First-principles data

silver tantalate (AgTaO3) (Pnma), (120) surface plane by r2SCAN (remark: perhaps lowered by a distortion) -> surface energy γ 0.92 J/m^2
T′-La2CuO4 (I4/mmm), (105) surface by r2SCAN+U+rVV10 (remark: may be polar) -> surface energy γ 1.23 J/m^2
CrVN2 (P63/mmc), (10-10) surface by r2SCAN -> surface energy γ 2.66 J/m^2
VSbO5 (C2/c), (110) surface by r2SCAN -> surface energy γ 0.81 J/m^2